Computed values

When the rhombohedral LuHf3NiRh3Bi4 (01-12) surface [R3m] (ISPIN = 1) is calculated with r2SCAN+rVV10 (remark: may be polar), the surface energy is 1.65 J/m².
When the cubic VW7 (211) surface [Im-3m] is calculated with r2SCAN, the surface energy is 3.73 J/m².
When the hexagonal Sr5P3H (10-13) surface [P63/mcm] is calculated with r2SCAN+rVV10 (remark: perhaps lowered by a distortion), the surface energy is 0.85 J/m².
We ran r2SCAN on the monoclinic Tb4Ga2O9 (011) surface [P21/c] and found that its surface energy is 1.17 J/m².